{"compound": "monoclinic Sr3Se2S", "space_group": "#9", "method": "r²SCAN+rVV10", "lattice thermal conductivity along a at 300 K by the Boltzmann equation in r2SCAN [W/(m K)]": 2.46, "lattice thermal conductivity along b at 300 K by the Boltzmann equation in r2SCAN [W/(m K)]": 2.25, "lattice thermal conductivity along c at 300 K by the Boltzmann equation in r2SCAN [W/(m K)]": 2.55, "free path beyond which half of the heat is carried at 300 K by the Boltzmann equation in r2SCAN [nm]": 10.6, "mean lattice thermal conductivity with one isotope of each element at 300 K by the Boltzmann equation in r2SCAN [W/(m K)]": 2.43, "share of the heat-carrying phonons' scattering that is by four-phonon collisions at 300 K by the Boltzmann equation in r2SCAN [%]": 9.1}
{"compound": "tetragonal Hf2CN", "space_group": "#123", "method": "r²SCAN, with independent particles", "film's extinction coefficient k at 365 nm": 1.07, "film's refractive index n at 365 nm": 2.49}
{"compound": "cubic In3GaP4", "space_group": "#215", "system": "(210) slab", "method": "r²SCAN+rVV10", "surface energy [J/m²]": 0.62}
{"compound": "monoclinic K2TeSe3", "space_group": "#14", "method": "AMSET without the carriers' screening of phonons (r²SCAN's bands fitted to HSE06's, with spin-orbit coupling)", "share of polar phonons in the pure crystal's scattering of holes at 300 K [%]": 98, "ratio of the best axis's peak power factor with holes at 300 K by AMSET to the worst axis's at that doping": 1.2, "peak power factor with holes at 300 K by AMSET along the best axis [μW/(cm K²)]": 0.4, "conductivity with 10¹⁹ holes per cm³ at 300 K by AMSET [S/cm]": 1, "mobility with 10¹⁹ holes per cm³ at 300 K by AMSET [cm²/(V s)]": 1}
{"compound": "rhombohedral TlLaSe2", "space_group": "#166", "method": "HSE06 hybrid DFT", "calculated band gap [eV]": 2.20}
{"compound": "trigonal MgZnTeSe", "space_group": "#156", "method": "r2SCAN meta-GGA", "lattice thermal conductivity in its best direction at 300 K by the Boltzmann equation in r2SCAN [W/(m K)]": 14.95}
{"compound": "tetragonal Y5BSe4", "space_group": "#87", "method": "phonons alone in r²SCAN, at 300 K", "mean free path of electrons at 300 K in r2SCAN [nm]": 7.5}
{"compound": "tetragonal Fe13Co3", "space_group": "#123", "method": "r2SCAN meta-GGA", "volume [Å³ per atom]": 11.5}
{"compound": "chalcopyrite AgGaS2", "space_group": "I-42d", "method": "TASK", "calculated excess of the least direct gap over the band gap in TASK [eV]": 0.00}
{"compound": "B1 yttrium monosulfide", "method": "r2SCAN meta-GGA", "least plasma energy over polarisations [eV]": 6.89, "ratio of the second-greatest to the greatest of the three principal plasma energies": 1, "share of sunlight that a flat surface absorbs [%]": 20, "transmittance of daylight through a film 10 nm thick [%]": 78, "plasmonic quality −ε1/ε2 at 633 nm": 4.66, "reflectance at 633 nm [%]": 87}
{"compound": "BiNiIO6", "space_group": "P312", "system": "temperature: 300", "method": "Boltzmann equation in r²SCAN+U", "remark": "without scattering by spins", "mean lattice thermal conductivity at 300 K by the Boltzmann equation in r2SCAN+U [W/(m K)]": 5.03, "lattice thermal conductivity in r2SCAN+U at 300 K in the worst direction [W/(m K)]": 4.83, "ratio of the lattice thermal conductivity in r2SCAN+U at 300 K in the best direction to that in the worst": 1.06}
{"compound": "rhombohedral Ca3Co2O6", "space_group": "#167", "method": "r2SCAN meta-GGA", "energy of formation [eV per atom]": -2.37}
{"compound": "hexagonal NaZn4Sb3", "space_group": "#194", "system": "(20-23) slab", "method": "r²SCAN+rVV10", "remark": "perhaps lowered by a distortion", "surface energy [J/m²]": 0.49}
{"compound": "monoclinic CaBi2", "space_group": "#12", "method": "HSE06, intrinsic part, bands filled at 300 K", "spin Hall conductivity in HSE06 [ħ/e S/cm]": 342, "spin Hall conductivity in HSE06 with the spin along its own flow [ħ/e S/cm]": 246}
{"compound": "trigonal CdGe2I6", "space_group": "#162", "method": "HSE06+D3", "energy of formation [eV per atom]": -0.44}
{"compound": "orthorhombic ZrRhP", "space_group": "#62", "method": "r2SCAN meta-GGA", "density [g/cm³]": 8.15, "cohesive energy [eV/atom]": 6.23, "states at Fermi level [per eV per atom]": 0.077}